Calculated properties

## CH3 adsorbed on Al-terminated RuAl(100) precovered with 1.9 tmm per nm², 1.07 nm² cell, tmm: trimethylenemethane
rev-vdW-DF2 results
nearest surface Al distance from adsorbate C: 2.01 Å
internal C-H bond length of the adsorbate: 1.10 Å